[rev-vdW-DF2] the reaction Co(acac)3* → Co(CH3C(O)CHC(CH2)O)(acac)2* + H* on Al/Co-terminated CoAl(110), acac: acetylacetonate (remark: this method missed its lab check): barrier height from the adsorbed reactant to the transition state = 0.17 eV, transition-state energy referenced to the vapor-phase reactant = -2.08 eV
[harmonic transition-state theory on RPBE//rev-vdW-DF2] the reaction MoOCl4* → MoOCl3* + Cl* on Mo(110) precovered with 5.3 Cl per nm², 1.12 nm² cell (remark: the layer rearranges into a higher form than its reference, and a lower one may exist): decadic logarithm of the reactive sticking coefficient at 300 °C in the absence of blocking by the layer = 0.0
[RPBE ΔSCF on r2SCAN+rVV10 geometries] uncovered (111) face of CoSi₂ with a terminal silicon–cobalt–silicon trilayer, C atom (bonded to 3 H and Si; one of 3 alike) of intact adsorbed SiMe3(OMe), coverage 0.91 per nm² (remark: not checked against measurements; the hole is probably overscreened in this small cell): core-level C 1s binding-energy shift (relative to C bonded to 3 H and Si in gaseous SiMe3(OMe), after adding the adsorbate-free surface's work function) = -0.26 eV
[HSE06-D3(BJ)//r2SCAN+rVV10 with a ωB97M-V cluster correction] clean α-quartz SiO₂(0001) terminated with Si–O–Si bridges, reaction H2O → OH* + H* (dissociative adsorption), 1.44 nm² cell (remark: not checked against measurements): reactant adsorption energy (negative if bound) = -0.18 eV